Calculated properties

amorphous InGaZnO4 with 6.9 OH per nm², surface Ga atom (bonded to 3 O, and to O of the adsorbate; 1.2 Å below the adsorbate-free surface's top heavy atom) beside reacted MeOH (split into CH3O (on Ga) and H (on O)), coverage 0.86 per nm² by HSE06 ΔSCF on r2SCAN+rVV10 geometries (remark: its lab check passed, but had no case like this; one small patch, and a learned potential made the glass; the surface is metastable, as it has a lower form; other products may be lower) -> core-level Ga 2p3/2 binding-energy shift (relative to the substrate's own line) 0.37 eV